Calculated properties

1. alpha-quartz silica [P3₂21], H-H pair (Hᵢ–Hᵢ), charge -1, spin 1/2, about C2 symmetry, nucleus: O with 2 Si at 1.58 to 1.73 Å, 2.23 Å from the atom with the most spin, mean of 2 alike: DD-PBE0 on HSE06 geometries (remark: this charge is never the stable one) isotropic part of the ¹⁷O hyperfine tensor 3.41 MHz, anisotropic part b of the ¹⁷O hyperfine interaction (A∥ = a_iso + 2b) -5.17 MHz, ¹⁷O quadrupolar coupling constant CQ -4.77 MHz, site spin magnetisation (Voronoi-cell integration) 0.023 electrons
2. α-Al2O3 [R-3c], vacancy of Al, charge -2, spin 1/2, about C1 symmetry, nucleus: O with 4 Al at 1.86 to 2.04 Å, 2.5 Å from the atom with the most spin: r²SCAN on HSE06 geometries (remark: in a test radical the isotropic part was over 25% off the all-electron value) isotropic part of the ¹⁷O hyperfine tensor -20.8 MHz, anisotropic part b of the ¹⁷O hyperfine interaction (A∥ = a_iso + 2b) -21.3 MHz
3. monoclinic HfO2 [P21/c], Au on Hf's site, charge -2, spin 1/2, about C1 symmetry, nucleus: O with 2 Hf at 1.99 to 2.06 Å and 1 Au at 2.08 Å, 2.08 Å from the atom with the most spin: r²SCAN on HSE06 geometries (remark: in a test radical the isotropic part was over 25% off the all-electron value) isotropic part of the ¹⁷O hyperfine tensor -76.4 MHz, anisotropic part b of the ¹⁷O hyperfine interaction (A∥ = a_iso + 2b) -18.9 MHz